Formula	Space group	Theory	Cell volume per atom [Å³ per atom]
Zn5S2SeTe2	C2/m	GGA-PBEsol	19.3